PBEsol predicts that the $\mathrm{Va_{P}}$[0] defect (next to 3 Ga and 1 P) in ordered Ga$_{0.5}$Al$_{0.5}$P (space group R3m) (28-atom cell) (remark: doubtful) has a net spin magnetic moment per cell of 0.332 μB and a maximum local spin moment of 0.018 μB.
r2SCAN+D4 gives the $\mathrm{Cd_{Al}}$ defect (site 2 of 4) in InAl$_{2}$N$_{3}$ (space group P3m1) (1 in 12) a net spin magnetic moment per cell of 1 μB and a maximum local spin moment of 0.400 μB.
r2SCAN predicts that the $\mathrm{Ti_{Nb}}$ defect in Ba$_{3}$MgNb$_{2}$O$_{9}$ (space group P$\bar{3}$m1) (25% Ti) (remark: doubtful: the cells may be in different spin or electronic states, so their differences needn't come from the stated change) has a net spin magnetic moment per cell of 0.947 μB and a maximum local spin moment of 0.127 μB.
PBEsol gives the $\mathrm{N_{O}}$ defect in stishovite (SiO$_{2}$) (space group P4$_{2}$/mnm) (under +1% of biaxial strain in the (001) plane, 3.12% N) a net spin magnetic moment per cell of 1 μB and a maximum local spin moment of 0.524 μB.
LAK gives the $\mathrm{Fe_{W}}$ defect (next to 6 S) in a sheet of W$_{2}$MoS$_{4}$Se$_{2}$ (25% Fe) a net spin magnetic moment per cell of 2 μB and a maximum local spin moment of 2.672 μB.
r2SCAN predicts that the $\mathrm{Va_{In}}$[0] defect (next to 1 As and 3 Sb) in In$_{5}$P$_{2}$AsSb$_{2}$ (space group Cm) (30-atom cell) (remark: doubtful: the moment doesn't fit the electron count, so bands are partly filled on this k-mesh) has a net spin magnetic moment per cell of 0.777 μB and a maximum local spin moment of 0.142 μB.
LDA gives the $\mathrm{Va_{Sc}}$[0] defect (site 3 of 3) in Sc$_{5}$InN$_{6}$ (space group P$\bar{3}$m1) (48-atom cell) (remark: doubtful: the moment doesn't fit the electron count, so bands are partly filled on this k-mesh) a net spin magnetic moment per cell of 0.875 μB and a maximum local spin moment of 0.134 μB.
HSE06 predicts that In substituting for Cd in NaCdP (space group P63mc) (1 in 8) (remark: doubtful) has a net spin magnetic moment per cell of 0.500 μB and a maximum local spin moment of 0.100 μB.
r2SCAN+D3(BJ)-ATM predicts that the $\mathrm{N_{O}}$ defect (next to 1 V) in TaVO$_{5}$ (space group P2$_{1}$/m) (5% N) has a net spin magnetic moment per cell of 1 μB and a maximum local spin moment of 0.509 μB.
PBE gives the $\mathrm{Cu_{Zn}}$ defect (site 3 of 3) in ordered Cd$_{0.5}$Zn$_{0.5}$Te (space group P3m1) (1 in 9) (remark: doubtful) a net spin magnetic moment per cell of 0.319 μB and a maximum local spin moment of 0.060 μB.
WC predicts that F substituting for O (next to 2 Ta and 1 Y) in YScTa2O8 (space group P2) (12.5% F) has a net spin magnetic moment per cell of 0.929 μB and a maximum local spin moment of 0.279 μB.
PBEsol gives the $\mathrm{Ta_{Zr}}$ defect in Hf$_{2}$ZrTiO$_{8}$ (space group P$\bar{4}$2m) (1 in 4) a net spin magnetic moment per cell of 1 μB and a maximum local spin moment of 0.218 μB.